DFT results

Compound	Space group	System	Theory	Remark	Substitution energy [eV]
monoclinic Zn$_{5}$PdSc$_{2}$	P2$_{1}$/m, #11	Sc-site Zr (10-fold site), site fraction 1/8	r2SCAN meta-GGA	-	0.3
monoclinic Pt$_{3}$Si	-	Si-site Bi, site fraction 1/8	PET-OMAD-S (machine-learned potential)	-	3.1
rhombohedral In$_{3}$Se$_{4}$	R-3m, #166	In-site Pt (6-fold site), site fraction 1/12	HSE06 hybrid DFT	doubtful: it includes the strain energy of another functional's geometry	0.0
orthorhombic AlIn$_{2}$Sc$_{5}$N$_{8}$	C222, #21	N-site O (next to 1 Al, 1 In and 4 Sc), site fraction 1/16	DFT-LDA	doubtful: it includes the strain energy of another functional's geometry	-2.4
hexagonal GaTi$_{2}$N	P6$_{3}$/mmc, #194	Ga-site Nb, site fraction 1/8	r2SCAN meta-GGA	-	1.3
Ta2NbSi2	P4/mbm	Mn substituting for Nb, 1 in 6	SOGGA	-	0.8
chalcopyrite AlAgSe$_{2}$	-	Se-site C, site fraction 1/16	optB86b-vdW	doubtful: it includes the strain energy of another functional's geometry	4.1
rhombohedral Al$_{8}$C$_{3}$N$_{4}$	R-3m, #166	C-site Si (6-fold site), site fraction 1/9	PET-MAD-S 1.6 (machine-learned potential)	-	3.3